DFT results

## 4H-SiC (P6₃mc, no. 186), magnesium incorporated on the silicon sublattice adjacent to sulfur incorporated on the carbon sublattice (MgSi–SC), 4H polytype, charge +1, spin 1/2, on the quasi-cubic site of C and the quasi-cubic site of Si, about C1 symmetry, nucleus: Si with 4 C at 1.85 to 1.90 Å, 1.85 Å from the atom with the most spin
PBEsol on HSE06 geometries results
remark: the isotropic part lacks core polarization
²⁹Si isotropic hyperfine coupling constant: 14.4 MHz
anisotropic HF interaction constant b for ²⁹Si (defined by A∥ = a + 2b): 0.13 MHz

## diamond cubic Si (Fd-3m), Ga on Si's site next to Te on Si's site, charge 0, spin 1/2, about C3v symmetry, nucleus: Si with 4 Si at 2.36 Å, 4.48 Å from the atom with the most spin, mean of 3 alike, the lower in isotropic coupling's size of 2 such
DD-PBE0 on HSE06 geometries results
remark: the cell is far too small for this state; sensitive to the k-mesh; the isotropic part lacks core polarization
²⁹Si isotropic hyperfine coupling constant: -13.5 MHz
anisotropic HF interaction constant b for ²⁹Si (defined by A∥ = a + 2b): -0.12 MHz